First-principles data

Within HSE06 on r2SCAN+rVV10 geometries, AbC AcB-stacked antiparallel bilayer ZrSe2 (registry given bottom first, anions in caps, applied E_z = D/ε0 with z pointing up, frozen ions) (remark: not checked against measurements) is found to have a calculated energy gap in an applied field of -2 V/nm of 0.908 eV, a calculated energy gap in an applied field of 0 V/nm of 1.126 eV and a calculated energy gap in an applied field of 2 V/nm of 1.003 eV. Within r2SCAN+rVV10, a parallel bilayer of WSi2N4 in AbBcBbA BcCaCcB stacking (sites lettered from the bottom, anions in capitals, in an applied vertical field D/ε0, positive upward, atoms held fixed) (remark: not checked against measurements) is found to have a calculated energy gap in an applied field of -2 V/nm of 1.658 eV, a calculated energy gap in an applied field of -1 V/nm of 1.890 eV, a calculated energy gap in an applied field of -0.4 V/nm of 2.027 eV, a calculated energy gap in an applied field of 0 V/nm of 2.115 eV, a calculated energy gap in an applied field of 0.4 V/nm of 2.194 eV and a calculated energy gap in an applied field of 1 V/nm of 2.145 eV. Within HSE06 on r2SCAN+rVV10 geometries, a 3-layer stack of WSe2 in AbA BcB CaC stacking (sites lettered from the bottom, anions in capitals, in an applied vertical field D/ε0, positive upward, atoms held fixed) (remark: not checked against measurements) is found to have a calculated energy gap in an applied field of -2 V/nm of 1.626 eV, a calculated energy gap in an applied field of 0 V/nm of 1.771 eV and a calculated energy gap in an applied field of 2 V/nm of 1.490 eV. a 3-layer stack of H-MoTe2 in AbA BcB AbA stacking (registry given bottom first, anions in caps, applied E_z = D/ε0 with z pointing up, frozen ions) was studied in DFT-LDA (remark: not checked against measurements), where its calculated energy gap in an applied field of -2 V/nm equals 0.796 eV, its calculated energy gap in an applied field of -1 V/nm equals 0.836 eV, its calculated energy gap in an applied field of -0.4 V/nm equals 0.848 eV, its calculated energy gap in an applied field of 0 V/nm equals 0.851 eV, its calculated energy gap in an applied field of 0.4 V/nm equals 0.848 eV and its calculated energy gap in an applied field of 1 V/nm equals 0.836 eV. a CuInP2S6-type monolayer of CuInP2Se6 in its polar form (the polar form is taken with its dipole pointing up, in an applied vertical field D/ε0, positive upward, atoms held fixed) was studied in r2SCAN+rVV10 (remark: not checked against measurements), where its calculated energy gap in an applied field of -2 V/nm equals 1.419 eV, its calculated energy gap in an applied field of -1 V/nm equals 1.416 eV, its calculated energy gap in an applied field of -0.4 V/nm equals 1.413 eV, its calculated energy gap in an applied field of 0 V/nm equals 1.411 eV, its calculated energy gap in an applied field of 0.4 V/nm equals 1.408 eV and its calculated energy gap in an applied field of 1 V/nm equals 1.405 eV.